Calculated properties

We ran r²SCAN+rVV10 on an individual aluminum atom adsorbed on the (111) surface of platinum under an equibiaxial compressive strain of 3% and found that its energy in the hcp hollow less that in the fcc hollow is -0.009 eV.